Calculated properties

Calculations on the band of the rock of CH3 bonded to Si (mixed with the bend of OH bonded to Si; antisymmetric Si-C stretch of CH3 bonded to Si; the highest in wavenumber of 3 such; 11 modes per cell) on amorphous SiO2 with 2.1 OSiMe3 and 2.1 OH per nm² (1.5 nm² cell) with r2SCAN+rVV10 (remark: one small patch, and a learned potential made the glass) yield a portion of the band attributable to the stated motion of 62 %.
With r2SCAN+rVV10, we obtain for the band of the bend of CH bonded to two C and Hf (mixed with the C-C stretch of CH bonded to two C and Hf; the 4th highest in wavenumber of 6 such; 2 modes per cell) at the reacting site after the step Si-H* + HfCp(NMe2)3 → Si-Hf(C5H5)(NMe2)2* + HNMe2 on Si(100)-(2×1):H with one H bonded to each Si of every dimer (1.2 nm² cell) (remark: the product may have lower forms) a portion of the band attributable to the stated motion of 58 %.
Calculations on the band of the wag of NH2 bonded to Hf and Si (mixed with the Si-N stretch of NH2 bonded to Hf and Si; the lower in wavenumber of 2 such; one mode per cell) at the reacting site after the step N-H* + Hf(OMe)4 → N-Hf(OMe)3* + MeOH on β-Si$_3$N$_4$(0001) functionalized with NH$_2$ at 6.0/nm² and NH at 6.0/nm² (1.5 nm² cell) with r2SCAN+rVV10 (remark: the product may have lower forms) yield a portion of the band attributable to the stated motion of 55 %.